Calculated properties

PBEsol run on Sc2Ti2CBi2, (001) film, about 15 Å thick (on the ordered crystal's own axes), with Lu for the outermost Sc finished: mean distance to the nearest neighbour = 2.411 Å, height between the outermost atoms = 12.01 Å, distance from a replaced site to the nearest atom of the rest of the film = 2.248 Å
r2SCAN run on (100)-oriented SnCd₂GeAs₄ surface [I4̄2m, no. 121], t_film = 14.7 Å finished: mean distance to the nearest neighbour = 2.536 Å, distance between the film's outermost nuclei = 14.90 Å, shortest distance between two atoms = 2.457 Å
r2SCAN run on (110)-oriented AlRhRuTi surface [F4̄3m, no. 216], t_film = 8.5 Å finished: mean distance to the nearest neighbour = 2.544 Å, distance between the film's outermost nuclei = 6.587 Å, shortest distance between two atoms = 2.485 Å
r2SCAN run on (001)-oriented NbTa₄C₅ surface [I4/m, no. 87], t_film = 4.4 Å finished: mean distance to the nearest neighbour = 2.141 Å, distance between the film's outermost nuclei = 2.345 Å, shortest distance between two atoms = 2.130 Å
r2SCAN run on (110)-oriented TaTi₂Sb surface [P4/mmm, no. 123], t_film = 9.7 Å finished: mean distance to the nearest neighbour = 2.778 Å, distance between the film's outermost nuclei = 8.125 Å, shortest distance between two atoms = 2.697 Å
r2SCAN run on (101)-oriented Rh₂CsAs₂ surface [I4/mmm, no. 139], t_film = 3.8 Å finished: mean distance to the nearest neighbour = 2.652 Å, distance between the film's outermost nuclei = 2.865 Å, shortest distance between two atoms = 2.326 Å
HSE06 run on (100)-oriented Al₃B₂As₅ surface [Imm2, no. 44], t_film = 5.6 Å finished: mean distance to the nearest neighbour = 2.191 Å, distance between the film's outermost nuclei = 4.297 Å, shortest distance between two atoms = 2.032 Å
HSE06 run on (112̄0)-oriented AcNaPo₂ surface [R3̄m, no. 166], t_film = 4.8 Å finished: mean distance to the nearest neighbour = 3.172 Å, distance between the film's outermost nuclei = 2.850 Å, shortest distance between two atoms = 3.154 Å
r2SCAN run on (001)-oriented Mo₃VNb surface [Cmcm, no. 63], t_film = 6.6 Å finished: mean distance to the nearest neighbour = 2.635 Å, distance between the film's outermost nuclei = 4.552 Å, shortest distance between two atoms = 2.560 Å
r2SCAN run on (001)-oriented VCoO₄ surface [C2/m, no. 12], t_film = 17.8 Å finished: mean distance to the nearest neighbour = 1.759 Å, distance between the film's outermost nuclei = 16.17 Å, shortest distance between two atoms = 1.636 Å
PBEsol run on (101)-oriented Ga₂Co₄Mn₂C surface [I4/mmm, no. 139], t_film = 12.6 Å finished: mean distance to the nearest neighbour = 2.021 Å, distance between the film's outermost nuclei = 10.97 Å, shortest distance between two atoms = 1.861 Å
PBEsol run on IrYb, (110)-oriented slab, approximately 12 Å thick, with Co on the outermost Ir sites (remark: doubtful) finished: mean distance to the nearest neighbour = 2.631 Å, height between the outermost atoms = 10.27 Å, distance from a replaced site to the nearest atom of the rest of the film = 2.532 Å
PBEsol run on (100)-oriented Al₄Np surface [Imma, no. 74], t_film = 4.4 Å (remark: not the ground state) finished: mean distance to the nearest neighbour = 2.797 Å, distance between the film's outermost nuclei = 2.424 Å, shortest distance between two atoms = 2.737 Å
r2SCAN run on (001)-oriented Ni₄YAs₂ surface [P4₂/mnm, no. 136], t_film = 3.7 Å finished: mean distance to the nearest neighbour = 2.345 Å, distance between the film's outermost nuclei = 2.513 Å, shortest distance between two atoms = 2.280 Å
r2SCAN run on (110)-oriented Cu₅Au₄Pt surface [P4/mmm, no. 123], t_film = 7.9 Å finished: mean distance to the nearest neighbour = 2.636 Å, distance between the film's outermost nuclei = 6.081 Å, shortest distance between two atoms = 2.566 Å
r2SCAN run on (101)-oriented PdRh₄Ti₅ surface [P4/mmm, no. 123], t_film = 11.5 Å finished: mean distance to the nearest neighbour = 2.562 Å, distance between the film's outermost nuclei = 10.38 Å, shortest distance between two atoms = 2.465 Å